DFT results

At the r2SCAN+U level, Cu$_2$Mn$_3$O$_{24}$P$_6$Sn (P1, no. 1) shows a shortest P–O distance of 1.49 Å, a shortest Mn–O distance of 1.84 Å, a shortest Cu–O distance of 1.97 Å and a shortest Sn–O distance of 1.97 Å.

At the DFT-r2SCAN level, Zn3Ga2Al (P63/mmc) shows a minimum Al–Al interatomic distance of 2.80 Å, a minimum Ga–Ga interatomic distance of 2.80 Å and a minimum Zn–Zn interatomic distance of 2.80 Å.

At the DFT-r2SCAN level, Pt$_2$Sb$_2$Sr (P4/nmm, no. 129) shows a shortest Pt–Sb distance of 2.64 Å and a shortest Sr–Pt distance of 3.46 Å.

According to r2SCAN+rVV10, CeLi$_2$Te$_4$Y (P2/m, no. 10) has a shortest Li–Te distance of 3.02 Å, a shortest Y–Te distance of 3.09 Å and a shortest Ce–Te distance of 3.16 Å.

At the r2SCAN+U+rVV10 level, Cd$_2$I$_6$Mn (P$\bar{3}$1m, no. 162) shows a shortest Mn–I distance of 2.93 Å and a shortest Cd–I distance of 2.99 Å.

At the DFT-r2SCAN level, Cu$_2$GaPdSr (Imm2, no. 44) shows a shortest Cu–Ga distance of 2.45 Å, a shortest Pd–Ga distance of 2.48 Å and a shortest Sr–Pd distance of 3.25 Å.

According to r2SCAN+U, CrIn$_2$O$_6$V (R3, no. 146) has a shortest Cr–O distance of 1.99 Å, a shortest V–O distance of 2.00 Å and a shortest In–O distance of 2.11 Å.

At the DFT-r2SCAN level, Na$_3$S$_8$Sc$_3$Zr (R$\bar{3}$m, no. 166) shows a shortest Zr–S distance of 2.58 Å, a shortest Sc–S distance of 2.59 Å and a shortest Na–S distance of 2.87 Å.

At the DFT-r2SCAN level, InMg$_2$Pd (P4/mmm, no. 123) shows a shortest Mg–Pd distance of 2.73 Å and a shortest Mg–In distance of 3.15 Å.

According to DFT-r2SCAN, LaMnP$_2$Ru (I$\bar{4}$m2, no. 119) has a shortest Mn–P distance of 2.34 Å, a shortest Ru–P distance of 2.34 Å and a shortest La–P distance of 3.19 Å.

According to r2SCAN+rVV10, Cl$_6$Cs$_3$Nd (Pbcm, no. 57) has a shortest Nd–Cl distance of 2.71 Å and a shortest Cs–Cl distance of 3.35 Å.

At the r2SCAN+rVV10 level, Ba$_3$I$_2$S$_4$ (C2/c, no. 15) shows a minimum S–S interatomic distance of 2.10 Å, a shortest Ba–S distance of 3.12 Å and a shortest Ba–I distance of 3.52 Å.

According to DFT-r2SCAN, CuLa$_2$O$_{12}$Sr$_2$Ti$_3$ (P4/mmm, no. 123) has a shortest Ti–O distance of 1.75 Å, a shortest Cu–O distance of 1.93 Å, a shortest La–O distance of 2.54 Å and a shortest Sr–O distance of 2.56 Å.

At the DFT-r2SCAN level, Hf2TiNi2Pd2As4 (Pm) shows a shortest Ni–As distance of 2.40 Å, a shortest Pd–As distance of 2.44 Å, a shortest Ti–As distance of 2.51 Å and a shortest Hf–As distance of 2.68 Å.

According to DFT-r2SCAN, Ca$_3$N$_6$Tm$_2$U (C2/m, no. 12) has a shortest U–N distance of 2.21 Å, a shortest Tm–N distance of 2.38 Å and a shortest Ca–N distance of 2.50 Å.

At the r2SCAN+rVV10 level, C$_{15}$H$_{24}$CrN$_3$ (R3, no. 146) shows a shortest H–C distance of 1.07 Å, a minimum C–C interatomic distance of 1.23 Å, a shortest N–C distance of 1.47 Å and a shortest Cr–C distance of 2.02 Å.